{"formula": "InGaZnO4 (amorphous, quench rate = 270 K/ps)", "case": "In atom (bonded to 5 O and 1 H; to 6 O without the defect; 1.98 Å from the defect) at an O vacancy holding two H (charge 0; as two H on metals; the missing O was bonded to 2 In and 2 Ga; nearest metals Ga at 1.8 Å, In at 2.1 Å, Ga at 2.4 Å, In at 2.5 Å and In at 3.6 Å)", "xc": "HSE06 on r2SCAN geometries", "remark": "such values missed their lab check, which had only other elements; a learned potential made the glass; the sign means little, as η is near 1", "C_Q(¹¹⁵In) [MHz]": -143}